Simulation summary

A freestanding 0.66-nm-thick (111)-oriented thin film of Rh (space group Fm-3m) (3 atomic layers thick, top surface covered by an ordered fluorine overlayer at 8 atoms nm⁻²) was studied in RPBE on rescaled r2SCAN geometries, where its N(EF) per atom of the conductor equals 1.56 states/(eV atom).

Within RPBE on rescaled r2SCAN geometries, a free-standing [010] NW (diameter 1 nm) of NiSi (space group Pnma) (modeled as a periodic Ni11Si11 cell of 22 atoms) is found to have a Fermi-level DOS per atom of 0.521 states/(eV atom).